1. Ca3SiO in Pnma, interstitial Si, in the growth that favours it most: r2SCAN with HSE06 band edges formation energy in the -2 charge state with the Fermi level at the valence band maximum 2.63 eV